First-principles data

compound & case & functional & interatomic distance of the closest molecule–inhibitor hydrogen–hydrogen pair [Å] & Δz of the precursor's Ru from the undisturbed layer's top heavy atom, positive above it [Å] & q_Bader of the adsorbed molecule [e] \\
\hline
bare Ru(0001) & tricarbonyl(trimethylenemethane)ruthenium adsorbed on a full inhibitor layer of 3-hexyne (bound by hexyne → C6H9* + ½ H2; 3.2 per nm²), 1.57 nm² cell & r²SCAN+rVV10 & 2.21 & 2.8 & -0.02 \\